1. SiCl4 adsorbed on Si-terminated tetragonal MoSi2(112) precovered with 6.5 Br per nm², 1.24 nm² cell: RPBE//rev-vdW-DF2 (remark: the same calculation in rev-vdW-DF2 missed its lab check on clean surfaces; the surface itself rearranges; the layer has a lower arrangement that the search missed) surface binding energy of the adsorbate, Eb (negative if bound) 0.18 eV, shift in adsorption energy vs. the clean surface (positive if weaker) -0.04 eV
2. chd adsorbed on Ir(111) precovered with 1.9 (EtCp) per nm², 1.61 nm² cell, chd: 1,3-cyclohexadiene: optB88-vdW//rev-vdW-DF2 (remark: the same calculation in rev-vdW-DF2 missed its lab check on clean surfaces) surface binding energy of the adsorbate, Eb (negative if bound) -2.05 eV
3. hexafluoroacetylacetone (enol) adsorbed on Ge(100)-(2×1), with one OH and one H on each dimer, and every OH on the same side of the row, associative (non-dissociative) adsorption at 0.78 nm⁻²: ωB97M-V//r²SCAN+rVV10 (remark: not checked against measurements; at best metastable, as a reacted form is lower in r2SCAN+rVV10) adsorption energy, negative when adsorption is favourable -0.69 eV
4. CH3CH2I adsorbed on Ru(0001) precovered with 2.9 PF3 per nm², 1.02 nm² cell: RPBE//rev-vdW-DF2 (remark: the same calculation in rev-vdW-DF2 missed its lab check on clean surfaces) surface binding energy of the adsorbate, Eb (negative if bound) -0.36 eV, shift in adsorption energy vs. the clean surface (positive if weaker) 0.09 eV
5. atomic Cl adsorbed on Si-terminated Mo3Si(110) precovered with 3.0 CO per nm², 1.35 nm² cell: optB88-vdW//rev-vdW-DF2 (remark: the same calculation in rev-vdW-DF2 missed its lab check on clean surfaces) surface binding energy of the adsorbate, Eb (negative if bound) -3.35 eV, shift in adsorption energy vs. the clean surface (positive if weaker) -0.04 eV
6. adsorbed AlH3(N(CH3)3) on NiAl(110) with mixed Al/Ni termination and a precoverage of 2.1 PF3 per nm², A = 0.94 nm²: rev-vdW-DF2 (remark: this method missed its lab check on clean surfaces) surface binding energy of the adsorbate, Eb (negative if bound) -2.12 eV, shift in adsorption energy vs. the clean surface (positive if weaker) -0.18 eV
7. GeH4 adsorbed on hydroxylated bixbyite In2O3(111), with 3.4 bridging OH per nm², coverage 0.56 per nm², intact: RPBE-D3//r²SCAN+rVV10 (remark: not checked against measurements) adsorption energy, negative when adsorption is favourable -0.26 eV
8. Si2H6 on fluorinated cubic bixbyite Y2O3(111) with F_br at 3.1 nm⁻², associative (non-dissociative) adsorption at 0.52 nm⁻²: HSE06-D3//r²SCAN+rVV10 (remark: not checked against measurements) adsorption energy, negative when adsorption is favourable -0.98 eV
9. CH3 on the Al/Co-terminated (110) surface of CoAl at an initial Al(CH3) coverage of 7.7 nm⁻², A = 0.91 nm²: rev-vdW-DF2 (remark: this method missed its lab check on clean surfaces) surface binding energy of the adsorbate, Eb (negative if bound) -0.77 eV, shift in adsorption energy vs. the clean surface (positive if weaker) 1.54 eV
10. Ni(dmap)2 adsorbed on Ni/Si-terminated NiSi(111), dmap: 1-dimethylamino-2-propoxide: r²SCAN+rVV10//rev-vdW-DF2 (remark: the same calculation in rev-vdW-DF2 missed its lab check; some starts fell apart, so it may be short-lived) surface binding energy of the adsorbate, Eb (negative if bound) -5.07 eV, formation energy referenced to solid Ni and gas-phase CH4, H2O, NH3 and H2 5.75 eV
11. Cu(Me-amd) adsorbed on Al-terminated θ-CuAl2(001) precovered with 6.8 CH3 per nm², 1.46 nm² cell, Me-amd: N,N'-dimethylacetamidinate: optB88-vdW//rev-vdW-DF2 (remark: the same calculation in rev-vdW-DF2 missed its lab check on clean surfaces; the surface itself rearranges; the layer rearranges into a higher form than its reference, and a lower one may exist) surface binding energy of the adsorbate, Eb (negative if bound) -3.53 eV
12. TaCl5 adsorbed on Si-terminated TaSi2(10-12) precovered with 7.9 Cl per nm², 1.53 nm² cell: rev-vdW-DF2 (remark: this method missed its lab check on clean surfaces; the surface itself rearranges; the layer rearranges into a lower form than its reference; may include a further rebuilding of the surface) surface binding energy of the adsorbate, Eb (negative if bound) -0.42 eV
13. adsorbed WF6 on fluorinated monoclinic-phase ZrO2(001) with a bridging F density of 7.5 nm⁻², associative (non-dissociative) adsorption at 0.93 nm⁻²: HSE06-D3//r²SCAN+rVV10 (remark: not checked against measurements) adsorption energy, negative when adsorption is favourable -1.23 eV
14. ScBr3 on the Al/Sc-terminated (111) surface of Al3Sc at an initial C2H5 coverage of 5.2 nm⁻², A = 1.16 nm²: rev-vdW-DF2 (remark: this method missed its lab check on clean surfaces) surface binding energy of the adsorbate, Eb (negative if bound) -1.35 eV
15. SiF3I adsorbed on Si-terminated HfSi(210) (axes b < c < a): RPBE//rev-vdW-DF2 (remark: the same calculation in rev-vdW-DF2 missed its lab check) surface binding energy of the adsorbate, Eb (negative if bound) -0.07 eV, ΔEf [HF(g)/SiH4(g)/HI(g)/H2(g) reference] -4.05 eV
16. NH3 on the hfac-covered Rh(111) surface (1.3 hfac nm⁻²), 1.57 nm² cell, hfac: hexafluoroacetylacetonate: rev-vdW-DF2 (remark: this method missed its lab check on clean surfaces) surface binding energy of the adsorbate, Eb (negative if bound) -1.66 eV